| compound | space group | method | result | observed |
|---|---|---|---|---|
| Mg6CoMnO8 | No. 123 | r²SCAN+U and HSE06 | high-frequency dielectric constant 3.46; ε_ionic 7.82; optical index n 1.86; birefringence 0.013; normal-incidence reflectance below the band gap 0.091; electronic polarizability 16.5 Å³ per formula unit | - |
| Cu2Ga2Se3S | C2 | HSE06 hybrid DFT | high-frequency dielectric constant 7.39; optical index n 2.72; birefringence 0.025; normal-incidence reflectance below the band gap 0.213; electronic polarizability 27.2 Å³ per formula unit | - |
| LSO (Lu2SiO5) | - | r2SCAN meta-GGA | high-frequency dielectric constant 3.36; ε_ionic 7.43; optical index n 1.83; birefringence 0.026; normal-incidence reflectance below the band gap 0.086; electronic polarizability 10.8 Å³ per formula unit | refractive index = 1.82 (298 K, Ce-activated) |
| La3WO6(BO3) | No. 173 | HSE06 hybrid DFT | high-frequency dielectric constant 3.94; optical index n 1.99; birefringence 0.023; normal-incidence reflectance below the band gap 0.109; electronic polarizability 22.5 Å³ per formula unit | - |